Calculated properties

| Compound | Symmetry | Case | Method | Calculated band gap [eV] |
|---|---|---|---|---|
| SnPtS4(110) surface | Imma, orthorhombic | 10.2 Å thick film | DFT-PBE | 0.6 |
| PdIr | R-3m | (10-11) surface, 9.4 Å film | DFT-PBEsol | 0.0 |